According to PBEsol, CoFe [#11] has a shortest Co nearest-neighbor distance of 2.402 Å.